Computed values

beta-Ga2O3, nitrogen-gallium pair (N(O)–Ga(i)), S = 1/2 center of charge +1 and roughly Cs symmetry, on the O site coordinated by 3 Ga at 1.87 Å on average
functional: r2SCAN on HSE06 geometries
remark: this charge is never the stable one
total net spin on gallium atoms: 0.49 electrons
total net spin on nitrogen atoms: 0.00 electrons
total net spin on oxygen atoms: 0.51 electrons

bixbyite In2O3, zinc-zirconium pair (Zn(In)–Zr(In)), charge +1, spin 1/2, on the In site with 6 O at a mean 2.19 Å and the In site with 6 O at a mean 2.19 Å, about C1 symmetry, nucleus: O with 4 In at 2.15 to 2.27 Å, 2.66 Å from the atom with the most spin
functional: PBEsol on HSE06 geometries
isotropic part of the ¹⁷O hyperfine tensor: -7.17 MHz
¹⁷O anisotropic hfi parameter (A∥ − a)/2: -21.3 MHz
e²qQ/h for ¹⁷O: -1.36 MHz
net unpaired spin inside the atomic Voronoi polyhedron: 0.133 electrons